With HSE06, we obtain for the Al3P2As (11-20) surface (#156) (3.9 Å film) an ionisation energy of 6.4 eV.

Calculations on ZrTi2O (#65) with PBE yield a D(E) averaged from about 0.2 eV below to about 0.2 eV above EF of 0.651 states/eV per atom and a ⟨vF⟩ of 2.862 10⁵ m/s.